Simulation summary

Formula & Space group & System & Method & Result & expt. \\
\hline
tetragonal Mo4 Ti1 & I4/m & - & r²SCAN & volumetric mass density 9.19 g/cc; formation energy with respect to competing phases 18 meV atom⁻¹; cohesive energy E$_c$ 5.56 eV/atom; density of states at the Fermi level 0.59 per eV per atom & - \\
LiZnSb & F-43m & - & r²SCAN & volumetric mass density 5.05 g/cc; cohesive energy E$_c$ 2.31 eV/atom & LiZnSb (GaGeLi type, P63mc): density = 5.222 g/cm³ \\
monoclinic C1 Hg8 Mg8 Se32 Zn16 & Cm & no spin & r²SCAN+rVV10 & volumetric mass density 5.63 g/cc; cohesive energy E$_c$ 2.90 eV/atom & - \\
tetragonal Os2 Ti3 & P4/mmm & - & r²SCAN & volumetric mass density 11.50 g/cc; formation energy with respect to competing phases 28 meV atom⁻¹; cohesive energy E$_c$ 6.70 eV/atom; density of states at the Fermi level 0.54 per eV per atom & - \\
half-Heusler MgPdSb & - & - & r²SCAN+rVV10 & volumetric mass density 6.80 g/cc; cohesive energy E$_c$ 3.67 eV/atom; density of states at the Fermi level 0.399 per eV per atom & - \\
cubic Rh7 Sb6 Y4 & Im$\bar{3}$m & - & r²SCAN & volumetric mass density 8.97 g/cc; formation energy with respect to competing phases -33 meV atom⁻¹; cohesive energy E$_c$ 5.07 eV/atom; density of states at the Fermi level 0.47 per eV per atom & - \\
triclinic B2 Mg1 O8 Si2 & P$\bar{1}$ & - & r²SCAN+rVV10 & volumetric mass density 3.40 g/cc; formation energy with respect to competing phases 193 meV atom⁻¹; cohesive energy E$_c$ 6.30 eV/atom & - \\
hexagonal In9 Sn2 Tl1 & P6/mmm & - & r²SCAN+rVV10 & volumetric mass density 7.70 g/cc; formation energy with respect to competing phases 37 meV atom⁻¹; cohesive energy E$_c$ 2.73 eV/atom; density of states at the Fermi level 0.43 per eV per atom & - \\